First-principles data

| Compound | Space group | Case | Theory | Remark | Result | experiment |
|---|---|---|---|---|---|---|
| uranium bismuth oxide (UBi<sub>2</sub>O<sub>6</sub>) | P-3m1, No. 164 | under biaxial strain of +0.5% in the (0001) plane | HSE06+BSE | doubtful | binding energy E<sub>b</sub> of the lowest-energy direct exciton 0.314 eV; BSE refractive index at 589 nm 2.761 | - |
| Mo3S4 | R-3 | -1.5% uniaxial strain along [1-100] | DFT (r2SCAN) | - | computed energy gap 0.00 eV | unstrained Mo3S4 (Mo6PbS8 type, R-3): band gap 0 eV (a metal, no gap) |
| SrCu<sub>4</sub>Sn<sub>2</sub> intermetallic | I4/mcm, No. 140 | under biaxial strain of +1.2% in the (001) plane | HSE12s | - | near-Fermi-level density of states (DOS, window half-width ≈ 0.4 eV) 0.251 states/eV per atom; mean biaxial stress (tension positive) 1.660 GPa | - |
| Sc<sub>2</sub>AgGa<sub>2</sub> intermetallic | P4/mbm, No. 127 | - | DFT (PBEsol) | - | lowest Γ-point phonon frequency excluding acoustic modes (imaginary reported as negative) 61.59 cm^-1 | - |